compound; space group; theory; energy of formation [eV per atom]
NdThAl4; P6/mmm; DFT-r2SCAN; -0.51
CsInZr2O6; P-31m; r²SCAN+rVV10; -2.88